Compound & Symmetry & Case & Theory & Remark & Result \\
\hline
tetragonal intermetallic ZrNbSn & I4/mmm & - & PBEsol & - & formation energy -0.46 eV per atom \\
rhombohedral Pb$_{6}$SnS$_{7}$ (lead tin sulfide) & R$\bar{3}$ & Se on the S site (Se$_{\mathrm{S}}$) (next to 5 Pb and 1 Sn), 7.14% Se & RS-DDH+SOC & doubtful: the cells may differ in a second way, such as a distortion that only some of them made, so their differences needn't come from the stated change & calculated largest spacing between adjacent energy levels near the Fermi level 0.505 eV; calculated energy gap between occupied and unoccupied states 0.505 eV \\
hexagonal ordered ZrBr$_{1.5}$Cl$_{1.5}$ & P$\bar{6}$2m & S on the Br site (S$_{\mathrm{Br}}$), 1 in 9 & r2SCAN+D3(BJ) & - & calculated largest spacing between adjacent energy levels near the Fermi level 0.829 eV; calculated energy gap between occupied and unoccupied states 0.000 eV \\
monoclinic InBNP(010) surface & Cm & 7.5 Å film & HSE06 & - & calculated min. direct gap 1.331 eV \\